r²SCAN gives Nb2MoO6 [P42/n] a largest atomic magnetic moment of 1.01 Bohr magnetons, a volume magnetization μ0M of 0.00 T and an energy of the lowest non-ferromagnetic order relative to the ferromagnetic state of -36 meV per magnetic atom.
r²SCAN+rVV10 gives Ag2ZnCoS3 [Pm] a cell volume per atom of 17 Å³ per atom.
r²SCAN+rVV10 gives the (100) surface of As2Se3 [C2/m] a VBM depth below vacuum of 5.3 eV.
r²SCAN predicts that LiSiBO4 [I-4] has a bulk modulus of 102 GPa.
r²SCAN+U predicts that LuMnMoO4 [Imma, #74] has a largest atomic magnetic moment of 4.09 Bohr magnetons, a volume magnetization μ0M of 0.00 T and an energy of the lowest non-ferromagnetic order relative to the ferromagnetic state of -76.2 meV per magnetic atom.
r²SCAN predicts that Ca3MoO5 [P1, #1] has a density ρ of 4.20 g/cm3, a ΔE vs. competing phases of 107 meV/atom and an E_coh of 5.70 eV atom⁻¹.
r²SCAN+rVV10 gives ScMgPS(011) [Pnma, #62] a surface energy of 1.0 J m-2.
r²SCAN gives Ti2W10Re3Mn [R-3m, #166] a density ρ of 17.14 g/cm3, a ΔE vs. competing phases of 86 meV/atom, an E_coh of 7.27 eV atom⁻¹ and a DOS at the Fermi level of 0.48 per eV per atom.